DFT results

c-BP, titanium at an interstitial site, charge state +1, 3 unpaired electrons / DFT (PBEsol) / distance between Ti and its 4 nearest B neighbours 2.07 Å / force constant k of the Ti–B stretch (4 nearest B atoms) 10.2 eV/Å² / distance between Ti and its 6 nearest P neighbours 2.39 Å / force constant k of the Ti–P stretch (6 nearest P atoms) 8.7 eV/Å²